DFT results

O2 P2 Se1 [I4/mmm, No. 139] by HSE06 (remark: without LO-TO splitting) => maximum zone-center phonon frequency (no LO-TO splitting) 507 cm-1